Simulation summary

non-crystalline Si$_{3}$N$_{4}$ with 4.3 surface NH$_{2}$ and 4.3 surface NH per square nanometer, reaction N-H* + Ru(EtCp)2 → N-Ru(EtCp)* + EtCpH (Ru(EtCp)2 = bis(ethylcyclopentadienyl)ruthenium) at a full inhibitor layer of methanesulfonic acid (bound by MeSO3H + NH2* → CH3SO3* + NH3; 3.4 per nm²), lateral cell area 1.16 nm², under 10 Pa of gas by transition-state theory on optB88-vdW//r²SCAN+rVV10 (remark: not checked against measurements; a higher saddle may lie on the way; its edge-sharing tetrahedra may be unusually reactive; one patch of a glass that a learned potential made; the slab has a lower form; with estimated vibrations) → base-10 logarithm of the per-site net rate in s⁻¹ at 150 °C, assuming no competing reactions -41.0, base-10 logarithm of the per-site net rate in s⁻¹ at 250 °C, assuming no competing reactions -33.4, base-10 logarithm of the per-site net rate in s⁻¹ at 350 °C, assuming no competing reactions -28.3
single Cu atom on suspended single-layer 1H-TaS$_{2}$ with one V_S in the top face by RPBE on rev-vdW-DF2 geometries (remark: not checked against measurements) → energy barrier for penetration through the sheet from above, measured from the landing site 2.77 eV, ΔE‡ for upward passage through the sheet, relative to the landing site on the lower face 2.27 eV
Si impurity at the Σ5 (210)[001] symmetric tilt grain boundary in face-centered cubic Ir, solute swapped for an Ir atom 2.8 Å from the plane of the boundary, one per 0.83 nm² of boundary area by r2SCAN (remark: this method missed its lab check) → ΔE$_{seg}$ (bulk Ir substitutional reference, negative = exothermic segregation) -0.32 eV
wurtzite ZnO co-doped with Li (8.33% of cation sites) and In (8.33% of cation sites), fully relaxed, single Zn$_{40}$Li$_{4}$In$_{4}$O$_{48}$ SQS by HSE06 (remark: the same calculation in r2SCAN+rVV10 missed its lab check) → ε$_{xx}$^∞ (x ⊥ c) 3.72, ε$_{zz}$^∞ (z ∥ c) 3.78
trimethylsilylated α-cristobalite SiO$_{2}$(101) (2.4 OSiMe3/nm², 2.4 OH/nm²), surface C atom (bonded to 2 H and Si, and to C of the adsorbate; 0.3 Å below the adsorbate-free surface's top heavy atom) beside reacted CF2 (turned into CHF2 (with H from the slab, on C)), surface coverage 0.61 nm⁻² by r²SCAN ΔSCF on r²SCAN+rVV10 geometries (remark: its lab check passed, but had no case like this; one of several forms of this termination; other products may be lower) → E$_{B}$(C 1s) (adsorbate-free surface E$_{vac}$ = 0, calibrated to one experimental line) 289.72 eV
amorphous In-Ga oxide (In:Ga = 1:2), In atom (neighbours O at 2.07, 2.11, 2.13 and 2.24 Å; nearest metal Ga at 2.81 Å; 2.77 Å from the defect) with the most spin in its sphere at an O vacancy holding one H (charge 0; as H on metal; the missing O was bonded to 3 In and 1 Ga; nearest metals Ga at 1.8 Å, In at 2.2 Å, In at 2.4 Å, In at 2.8 Å and Ga at 3.0 Å) by LAK on r²SCAN geometries (remark: a learned potential made the glass; this form is never the stable one in HSE06) → s-projected atomic spin population (PAW sphere) 0.085 electrons, p-projected spin density integrated over the atomic PAW sphere 0.065 electrons, d-projected spin population within the atomic PAW sphere 0.012 electrons
a-InGaZnO (In:Ga:Zn = 2:2:1), O atom (bonded to 1 In and 2 Ga; 2.62 Å from the defect) at interstitial H (charge +1; as a hydroxyl; nearest metals Ga at 2.4 Å, Zn at 2.5 Å, Ga at 2.5 Å, Ga at 2.8 Å and In at 2.9 Å) by r2SCAN (remark: such values missed their lab check; a learned potential made the glass; includes a lasting rearrangement of the glass) → C_Q (e²qQ/h) of ¹⁷O 5.04 MHz, electric-field-gradient (EFG) asymmetry η 0.07
H_i in the interfacial region of Si$_{4}$O$_{5}$N$_{2}$ on Si(001), 0.9 Å into Si, measured from interface 2, 1 N bonds (q = +1), 1 Si bonds (q = -1) by r2SCAN (remark: one site in one model; its depth differs with its charge; the same calculation in HSE06 missed its lab check) → defect level (+1/-1) above E$_{V}$ of silicon 0.74 eV
otherwise H-covered GaN(0001), strained by +3.0% in its plane, reaction NH2* + H* → NH3(g) (recombinative desorption) at two neighbouring top atoms (Ga-NH2 and Ga-H), H on three top atoms in four, 1.11 nm² cell by RPBE//r²SCAN+rVV10 (remark: not checked against measurements) → reaction energy ΔE$_{r}$ to the isolated products 1.70 eV, reaction energy to the adsorbed products, before desorption 0.57 eV, E$_{des}$ of the gaseous product 1.13 eV
cristobalite-like GeSe2 (I-42d), interstitial Mg by HSE06 → shortest Mg–Se bond length, q = +2 2.60 Å, shortest Mg–Se bond length, q = 0 2.54 Å
rhombohedral ZnInGaO$_{4}$ (indium gallium zinc oxide) (R3m), interstitial Ti, chemical potentials referenced to the elemental phases by rev-vdW-DF2 with HSE06 band edges (remark: a lower state may be missing; an unsure finite-size correction; the guest may have taken a host atom's site; not checked against measurements) → midgap formation energy -4.67 eV, q minimizing the formation energy E$_{f}$(q) at E$_{F}$ = E$_{g}$/2 above the VBM 4 e
cell of 16 MgO formula units in the NaCl structure with 2 Sr substituting for Mg, one quasi-random cell, stress-free, space group Fmmm, pseudocubic axes a ≤ b ≤ c by PBEsol (remark: not checked against measurements) → a-axis length 4.359 Å, lattice parameter b 4.359 Å, unit cell parameter c 4.363 Å, formula-unit volume 20.72 Å^3, maximum deviation from 90° of the angles between lattice vectors 0.5 degrees
amorphous In-Ga-Zn oxide (In:Ga:Zn = 3:1:2), O atom (bonded to 1 In, 1 Ga and 1 Zn at 1.80 to 2.04 Å), defect-free, quenched sample 7 by HSE06 on r²SCAN geometries (remark: such values missed their lab check; a learned potential made the glass) → C_Q (e²qQ/h) of ¹⁷O 5.70 MHz
splitting of chemisorbed SiBr$_{3}$Cl into adsorbed SiBr$_{3}$ and a chlorine adatom on Si-terminated MoSi$_{2}$(112) with the tetragonal structure by harmonic transition-state theory on RPBE//rev-vdW-DF2 → common logarithm of the rate constant of the back reaction in s⁻¹ per site, at 300 °C and unit coverages -5.6, log10 of the reaction probability per incident gas molecule at 300 °C -12.2
surface decomposition of CH$_{3}$NH$_{2}$* to CH$_{3}$NH* + H* on the Si termination of NbSi$_{2}$(10$\bar{1}$2) by harmonic transition-state theory on rev-vdW-DF2 (remark: this method missed its lab check on barriers; the surface itself rearranges) → log10 of the rate constant of the forward reaction in s⁻¹ at 200 °C 4.9, log10 of the rate constant of the forward reaction in s⁻¹ at 300 °C 6.4, log10 of the rate constant of the forward reaction in s⁻¹ at 400 °C 7.5
amorphous In-Zn oxide (In:Zn = 2:1), Zn atom (bonded to 4 O; 3.98 Å from the defect) at an O vacancy (charge +2; the missing O was bonded to 3 In and 1 Zn; nearest metals In at 2.1 Å, In at 2.2 Å, Zn at 2.3 Å, In at 2.7 Å and Zn at 3.2 Å) by LAK on r²SCAN geometries (remark: such values missed their lab check; a learned potential made the glass; includes a lasting rearrangement of the glass) → ⁶⁷Zn C_Q 32.4 MHz